ordered CdS0.2Te0.8 (space group C2/m) by rMS-RPBEl (remark: doubtful: it includes the strain energy of another functional's geometry) → enthalpy of formation -0.28 eV atom⁻¹
Pd5Zn6 (space group C2/m), (110) surface, 10.5 Å film by DFT-PBEsol → γ_surf 1.39 J/m2
Ru2TaTi (space group Cmmm), neutral Ta-site vacancy (next to 8 Ru, 4 Ta and 2 Ti), 24-atom simulation cell, with respect to the elemental phases by DFT-PBEsol → defect formation energy 1.59 eV
ordered Ga0.5Al0.5Sb (space group I-42d) by PET-OMAD-S+D3(BJ) (machine-learned potential) → mean atomic volume 27.9 Å^3/atom
PdRh2 (space group P-3m1) by r²SCAN+SOC → D(E) averaged from about 0.4 eV below to about 0.4 eV above EF 1.535 states/eV per atom
Al2Cu4HfSr (space group P-6m2), neutral Hf on the Cu site (11-fold site), 32-atom simulation cell, with respect to the elemental phases by r²SCAN+D3(BJ)-ATM → defect formation energy 1.85 eV
ZrTi3V8 (space group P3m1), Fe substituting for V (site 1 of 4), 1 in 24 by MACE-MPA-0 (machine-learned potential) → substitution energy -1.03 eV
Sn2CuPd(11-20) slab (space group P-3m1), 4.1 Å slab by DFT-PBEsol (remark: doubtful) → E_vac − EF 4.39 eV
phosphorus pentabromide (space group Pbcm) by DFT-PBEsol → enthalpy of formation -0.52 eV atom⁻¹; vs experimental value: formation enthalpy = -0.4662 eV/atom (298.15 K)
CoRhMg2Sb2 (space group C2/c), Ir-for-Rh substitution, sublattice concentration 1/4 by DFT-r2SCAN → D(E) averaged from about 0.4 eV below to about 0.4 eV above EF 0.419 states/eV per atom, spin polarization near the Fermi level 5.18 %, net spin magnetic moment per cell 4.571 μ_B, maximum site-projected spin moment 1.181 μ_B
Ni6Pt2Fe(001) slab (space group C2/m), 14.4 Å slab by PBEsol+DMFT → largest screened d-shell local moment in the paramagnetic phase 2.666 μ_B, largest unscreened (instantaneous) d-shell local moment 2.852 μ_B
Ti3GeC (space group Cmcm) by DFT (LDA) → D(E) averaged from about 0.2 eV below to about 0.2 eV above EF 0.637 states/eV per atom